Al3Sc (Pm-3m), L12 structure, in shear on (110) along [001], other stresses relaxed by r2SCAN → true stress in shear at 1.4% strain 1.22 GPa, true stress in shear at 3.5% strain 2.96 GPa, true stress in shear at 7% strain 5.65 GPa, true stress in shear at 10.5% strain 8.26 GPa, true stress in shear at 14% strain 10.7 GPa, true stress in shear at 17.5% strain 12.5 GPa
dissociation of adsorbed Al(CH₃)ClF into Al(CH₃)Cl* and F* on Al-terminated ZrAl₃(110) (D0₂₃ structure) by harmonic transition-state theory on rev-vdW-DF2 (remark: this method missed its lab check on barriers) → log10 k_fwd (s⁻¹) at 200 °C 8.1, log10 k_fwd (s⁻¹) at 300 °C 9.0, log10 k_fwd (s⁻¹) at 400 °C 9.6, log10 of the reverse rate constant in s⁻¹ at 300 °C, per site at unit coverages 10.9, log₁₀ of the surface reaction probability per collision from the gas phase at 300 °C 0.0
gaseous TiC14H33NO4, the monomer of Ti2(dmap)2(OiPr)6, from the crystal with space group P-1, 2 formula units per primitive cell, hypothetical packing copied from the Zr analogue, an ordered model of a disordered crystal by rev-vdW-DF2 → dipole moment 1.35 D
H-terminated Si(100)-(2×1) (one H per dimer atom), gain peak (mostly the symmetric C-H stretch of CH3 bonded to C) in the infrared difference spectrum (after less before, reacting groups only, field normal to the surface, 20 cm-1 line width) of the step Si-H* + Hf(NEt2)4 → Si-Hf(NEt2)3* + HNEt2, slab model with a cell area of 1.2 nm² by r²SCAN+rVV10 (remark: the product may have lower forms) → harmonic normal-mode frequency 3019 cm^-1
hydroxyl-terminated α-Al₂O₃(0001) at a bridging OH coverage of 15.3 nm⁻², Cl atom (in Cl2Sb; bonded to Sb; accepting an H bond from O; one of 2 alike) of the adsorbed product of the step O-H* + SbCl3 → O-SbCl2* + HCl, areal coverage of 0.73 per square nanometer by HSE06 ΔSCF on r²SCAN+rVV10 geometries (remark: its lab check passed, but had no case like this; the product may have lower forms; less sure, as electrons probably drifted into a level that the hole pulls down) → Cl 2p3/2 BE (vs. E_vac of the adsorbate-free surface, one-point calibration to experiment) 202.55 eV
protonolysis reaction RuF₅ + CH₃CH(CH₃)OH → Ru(CH₃CH(CH₃)O)F₄ + HF in the gas phase by ωB97M-V//ωB97X-D3(BJ) (remark: this method missed its lab check on activation energies; the saddle lies below the separated products) → quartet-path enthalpy barrier at 298 K measured from the separated reactants -95.2 kJ/mol
diffusion of the pair of substitutional Cl and a vacancy on Cu sites in bulk θ-CuAl2 by PBEsol (remark: not checked against measurements; the defect's lowest form includes an antisite, and might come apart; a path might leave an antisite behind) → migration energy 1.33 eV
antiferrodistortive O₃SrTi, Os atom occupying a Ti lattice site, total magnetization (μB): 0 for q = +4, 1 for q = +3 by HSE06 (remark: depends on the cell's size; may include a distortion of the host itself; from an extrapolated curve; such values missed their lab check) → energy released on relaxing charge state +3 from the equilibrium geometry of charge state +4 to its own 0.80 eV, electron–phonon coupling strength (Huang–Rhys factor) in charge state +3, from the geometry of charge state +4 16
α-quartz O₂Si (P3₂21), H interstitial defect paired with a P atom occupying a Si lattice site, total magnetization (μB): 1 for q = +1, 0 for q = 0, metastable minimum for q = 0 by HSE06 (remark: it has rearranged away from the named sites; one charge is never the lowest (negative U); one vibration describes it poorly; such barriers missed their lab check, and real ones can be far lower) → Marcus barrier for electron capture in charge state +1 1.32 eV, classical activation energy for hole capture at charge 0, from the CC diagram 0.41 eV, Marcus hole-capture barrier, q = 0 0.09 eV
h-BN, vacant B site paired with an O atom occupying a N lattice site, at the measured lattice, charge 0, spin 1, about C2v symmetry, nucleus: O with 2 B at 1.38 Å, part of the defect, 2.76 Å from the atom with the most spin by HSE06 → p-orbital spin population in the atom's PAW sphere 0.032 electrons
OOH adsorbed on Ir(111) precovered with 9.7 O per nm², 1.03 nm² cell by rev-vdW-DF2 (remark: the layer rearranges into a higher form than its reference, and a lower one may exist; the search may have missed a lower arrangement of the layer) → adsorbate net charge from Bader charge analysis -0.32 e, adsorption-induced work function change -0.04 eV, highest harmonic wavenumber of the adsorbate 3513 cm^-1
amorphous In-Ga-Zn-O (In:Ga:Zn = 1:4:1), In atom (bonded to 6 O; 2.52 Å from the defect) at interstitial H (charge +1; as a hydroxyl; nearest metals Ga at 2.3 Å, In at 2.5 Å, In at 2.5 Å, Ga at 2.6 Å and Ga at 2.8 Å) by HSE06 on r²SCAN geometries (remark: such values missed their lab check, which had only other elements; a learned potential made the glass) → ¹¹⁵In C_Q -133 MHz